First-principles data

## corundum (aluminum oxide), point defect Sn_Al, in the q = +1 charge state
HSE06 results
distance from Sn to O (the 3 nearest O): 1.96 Å
stretching force constant between Sn and O (the 3 nearest O): 15.9 eV/Å²
distance from Sn to O (the 4th to 6th nearest O): 2.07 Å
stretching force constant between Sn and O (the 4th to 6th nearest O): 7.7 eV/Å²

## magnesia, point defect Sn_Mg, neutral charge state
PBEsol results
distance from Sn to O (the 6 nearest O): 2.28 Å
stretching force constant between Sn and O (the 6 nearest O): 3.5 eV/Å²

## rutile germania (P42/mnm, no. 136), point defect Sn_Ge, neutral charge state
r2SCAN results
distance from Sn to O (the 6 nearest O): 2.01 Å
stretching force constant between Sn and O (the 6 nearest O): 12.2 eV/Å²

## baddeleyite (zirconium dioxide), point defect Sn_Zr, neutral charge state
HSE06 results
distance from Sn to O (the nearest O): 2.03 Å
stretching force constant between Sn and O (the nearest O): 8.5 eV/Å²
distance from Sn to O (the 2nd nearest O): 2.06 Å
stretching force constant between Sn and O (the 2nd nearest O): 7.2 eV/Å²
distance from Sn to O (the 3rd nearest O): 2.10 Å
stretching force constant between Sn and O (the 3rd nearest O): 5.2 eV/Å²

## monoclinic HfO2 (P21/c), Sn on Hf's site, charge -2
HSE06 results
distance from Sn to O (the 4th nearest O): 2.42 Å
stretching force constant between Sn and O (the 4th nearest O): 0.8 eV/Å²
distance from Sn to O (the 5th nearest O): 2.51 Å
stretching force constant between Sn and O (the 5th nearest O): 0.2 eV/Å²
distance from Sn to O (the 6th nearest O): 2.55 Å
stretching force constant between Sn and O (the 6th nearest O): 0.5 eV/Å²